crystal & case & theory & net spin magnetisation per cell [Bohr magnetons] & highest spin moment of any atom [Bohr magnetons] \\
\hline
bridgmanite (MgSiO$_{3}$) & $\mathrm{Na_{Mg}}$, on 1 of 8 sublattice sites & r2SCAN & 1 & 0.101 \\